Calculated properties

Electrons in BeZnGe2As4 (I-42m) was studied in r2SCAN+SOC (remark: The undoped crystal's own electrons and holes change the coefficient by 10 μV/K or more up to 10¹⁸ per cm³ at 300 K, up to 10¹⁹ at 600 K and up to 10¹⁹ at 900 K, and the second set's often at heavier doping and lower temperature too. Those values hang on the gap, and on giving electrons and holes the same relaxation time. r2SCAN can close a real gap. HSE06 gives these bands a gap of 0.37 eV), where its thermoelectric power (TEP) at 900 K with doping of 1e+18 per cubic centimetre equals -53 μV/K, its thermoelectric power (TEP) at 900 K with doping of 1e+19 per cubic centimetre equals -81 μV/K and its thermoelectric power (TEP) at 900 K with doping of 1e+20 per cubic centimetre equals -111 μV/K.

Within r2SCAN+SOC, holes in SrGaSbO5 (C2/c) is found to have a thermoelectric power (TEP) at 900 K with doping of 1e+18 per cubic centimetre of 799 μV/K, a thermoelectric power (TEP) at 900 K with doping of 1e+19 per cubic centimetre of 600 μV/K, a thermoelectric power (TEP) at 900 K with doping of 1e+20 per cubic centimetre of 402 μV/K and a thermoelectric power (TEP) at 900 K with doping of 1e+21 per cubic centimetre of 202 μV/K.

Within r2SCAN+SOC, electrons in Bi6MoO12 (R-3) is found to have a thermoelectric power (TEP) at 900 K with doping of 1e+18 per cubic centimetre of -756 μV/K, a thermoelectric power (TEP) at 900 K with doping of 1e+19 per cubic centimetre of -557 μV/K, a thermoelectric power (TEP) at 900 K with doping of 1e+20 per cubic centimetre of -361 μV/K and a thermoelectric power (TEP) at 900 K with doping of 1e+21 per cubic centimetre of -172 μV/K.

Electrons in lithium monoarsenide (P21/c) was studied in HSE06+SOC, where its thermoelectric power (TEP) at 900 K with doping of 1e+18 per cubic centimetre equals -519 μV/K, its thermoelectric power (TEP) at 900 K with doping of 1e+19 per cubic centimetre equals -452 μV/K, its thermoelectric power (TEP) at 900 K with doping of 1e+20 per cubic centimetre equals -263 μV/K and its thermoelectric power (TEP) at 900 K with doping of 1e+21 per cubic centimetre equals -113 μV/K.